half-Heusler RuZrTe by r2SCAN meta-GGA -> net magnetization 0.00 μB/atom
Ni12Al7 (R-3) by r2SCAN meta-GGA -> density 6.85 g/cm3, cohesive energy E$_{c}$ 4.71 eV atom⁻¹, density of states at the Fermi energy 0.606 per eV per atom
ordered Ge$_{0.1}$Si$_{0.9}$C (P3m1), (10-10) face by r2SCAN meta-GGA (remark: may be polar) -> surface formation energy 3.75 J m⁻²
VTi$_{10}$Li$_{5}$O$_{20}$ (I-4) by r2SCAN meta-GGA -> density 4.24 g/cm3, energy above the convex hull of competing phases 38 meV per atom, cohesive energy E$_{c}$ 6.21 eV atom⁻¹, density of states at the Fermi energy 0.09 per eV per atom
Tl$_{2}$O (P-3m1), carriers: holes by full matrix elements in PBEsol, on HSE06's bands -> full-matrix-element hole mobility 84 cm²/Vs
AlInZn$_{4}$MgO$_{8}$ (Pm), temperature: 300, carriers: electrons, doping: 19 by r2SCAN meta-GGA -> longitudinal elastic modulus (AMSET input) 233 GPa
Al$_{11}$O$_{15}$N (P1) by r2SCAN+rVV10 -> shear elastic modulus 128 GPa, Young's modulus E 323 GPa
Ag$_{2}$Mg$_{2}$FeAs$_{3}$O$_{12}$ (C2/c) by r2SCAN+U -> shear elastic modulus 49 GPa, Young's modulus E 130 GPa